Simulation summary

crystal & space group & case & functional & remark & result \\
\hline
ditantalum silicide & I4/mcm & freestanding 1.76 nm (101) film, 27 atomic layers, Ta termination top and bottom, bulk-truncated d12(Ta–Si) = 0.34 Å & RPBE on rescaled r2SCAN geometries & this method missed its lab check on elements' work functions & electron work function 3.86 eV \\
initially bare Ru(10-10), after adsorbing 13.1 I per nm² & - & 0.92 nm² cell & rev-vdW-DF2//r2SCAN+rVV10 & a rebuilt layer, which a real surface needn't reach; its electronic state is in doubt; r2SCAN+rVV10 missed its lab check on level shifts; r2SCAN+rVV10's magnetism here may be an artefact & φ 5.76 eV; work function shift with respect to the unmodified surface 0.75 eV \\